Calculated properties

HCHO on Ru(0001) with 9.8 preadsorbed CO per nm², periodic surface cell of 1.02 square nanometres / optB88-vdW//rev-vdW-DF2 (remark: the same calculation in rev-vdW-DF2 missed its lab check on clean surfaces) / adsorption energy (negative values indicate binding) -1.18 eV / adsorption energy difference from the bare surface (positive if weaker) 0.18 eV
Si2Cl6 adsorbed on Si-terminated C54-TiSi2(111) precovered with 3.3 (Cp) per nm², periodic surface cell of 1.82 square nanometres / rev-vdW-DF2 / longest chlorine-silicon bond length in the adsorbate 2.06 Å / length of the Si–Si bond in the adsorbed state 2.34 Å
Li/P co-substituted wurtzite GaN with cation-site fractions of 4.17% Li and 4.17% P, stress-free, single Ga44Li2P2N48 special quasirandom structure, lowest-barrier path found without constraints for polarization reversal in 48 formula units / DFT (r2SCAN) (remark: not checked against measurements) / switching barrier Eb 110.6 meV per formula unit
monoclinic HfO2 in P21/c, Ca on Hf's site next to S on O's site, in its lowest form at each charge / hybrid DFT (HSE06) (remark: its two charges lie on unlike sites or axes; not checked against measurements) / (2+/0) transition level above the valence band 1.95 eV / pressure dependence of the (+2/0) level above EV, d(ET − EV)/dP 1 meV/GPa / pressure derivative of the (+2/0) level depth below the conduction-band minimum 0 meV/GPa
cubic calcium fluoride, defect pair of a calcium vacancy and a lanthanum substitutional on calcium, ground-state structure at each charge state q / DFT (r2SCAN) (remark: the supercell may bias an open shell's anisotropy; not checked against measurements) / min. slope of formation energy vs. (001) biaxial tensile strain across orientational variants of the defect, charge 0 -157 meV/% / (dE_f/dε_∥)_max over orientations, (001) biaxial strain, tension positive, q = 0 -101 meV/% / strain sensitivity of the defect formation energy under [110] uniaxial tensile stress, signed minimum over orientations (q = 0) -54 meV/% / maximum ∂E_form/∂ε over orientations, uniaxial tension along [110] with lateral relaxation, charge state 0 -27 meV/%
gas-phase dissociation CoCp(CO)(OH2) → Co(CO)(OH2) + Cp / PBE0-D3(BJ)//ωB97X-D3(BJ) (remark: not checked against measurements; a ground state's spin is unsure) / bond cleavage energy at 0 K 3.04 eV
tantalum nitride (TaN) in P-6m2, free-standing 0.72 nm thick (0001) film, thickness 5 atomic layers, two Ta-terminated surfaces, plus an ordered top-side H adlayer, areal density 6.7 at./nm², T = 300 K, I ∥ [1-100] / PBEsol on rescaled r²SCAN geometries (remark: not checked against measurements; functionals differ widely on its moments) / ballistic conductance divided by width (Gb/W) 4.76 G₀/nm / ballistic conductance per unit cross-sectional area 0.513 ×10¹⁵ S/m² / ballistic G/A as a fraction of the bulk value 11.1 / relative conductivity σ/σ_bulk (constant-τ approximation, same τ for both) 9.97 / ballistic conductance relative to the clean film along the same crystal direction 0.581
dissociation of adsorbed Ni(CH2CHCH2)(CH2CHCH) into adsorbed Ni(CH2CHCH2) and CH2CHCH on the Al-terminated NiAl(100) surface / harmonic transition-state theory on RPBE//rev-vdW-DF2 / log10(kf/s⁻¹) at 200 °C 7.3 / log10(kf/s⁻¹) at 300 °C 8.4 / log10(kf/s⁻¹) at 400 °C 9.2 / 300 °C reverse rate constant per site at unit coverages, log10(k/s⁻¹) 4.1
α-cristobalite SiO2(101) with a single-silanol density of 4.9 nm⁻², loss peak (mostly the O-H stretch of weakly hydrogen-bonded OH bonded to Si; the higher in wavenumber of 2 such) in the infrared difference spectrum (after less before, reacting groups only, field normal to the surface, 20 cm-1 line width) of the step O-MoOCl3* + H → O-MoOCl2* + HCl (earlier: MoOCl4 binds at O-H and loses Cl as HCl), slab model with a cell area of 1.6 nm² / r²SCAN+rVV10 (remark: not checked against measurements; the product may have lower forms) / magnitude of the negative IR difference peak per cell, as the intensity of one line of equal height 66 km/mol
gaseous PtO(OH)2, name: dihydroxooxoplatinum / binary-encounter-Bethe (BEB) theory on G0W0 levels//ωB97X-D3(BJ) (remark: not checked against measurements) / total electron-impact ionization cross section at 70 eV 11.3 Å² / total electron-impact ionization cross section at 100 eV 11.5 Å² / total electron-impact ionization cross section at 200 eV 9.76 Å² / total electron-impact ionization cross section at 500 eV 6.09 Å² / total electron-impact ionization cross section at 1000 eV 3.78 Å²
bare β-Si3N4(0001), F atom (bonded to C; F-C 1.30 Å; one of 2 alike) of intact adsorbed hexafluorobutadiene, coverage 0.67 per nm² / r²SCAN ΔSCF on r²SCAN+rVV10 geometries (remark: not checked against measurements; the surface is metastable, as it has a lower form; at best metastable, as a reacted form is lower; less sure, as electrons probably drifted into a level that the hole pulls down) / F 1s core-level shift vs. gas-phase C4F6 (F bonded to C, F–C bond length 1.31 Å) 0.22 eV / final-state (screening) part of the F 1s shift (relative to F bonded to C in gaseous C4F6, F-C 1.31 Å) -0.96 eV
surface step Si3H8* + Br* → SiH3SiH2SiH2* + HBr* on the Si-terminated NbSi2(10-12) surface carrying 6.5 preadsorbed Br per nm², periodic surface cell of 1.53 square nanometres / harmonic transition-state theory on r²SCAN+rVV10//rev-vdW-DF2 (remark: the same calculation in rev-vdW-DF2 missed its lab check on clean surfaces' barriers; the surface itself rearranges; an adsorbed state may be short-lived; the layer rearranges into a higher form than its reference, and a lower one may exist; only an estimate, as no saddle converged) / log10(kf/s⁻¹) at 200 °C, per site at unit coverages -11.4 / log10(kf/s⁻¹) at 300 °C, per site at unit coverages -7.4 / log10(kf/s⁻¹) at 400 °C, per site at unit coverages -4.6 / 300 °C reverse rate constant per site at unit coverages, log10(k/s⁻¹) -2.8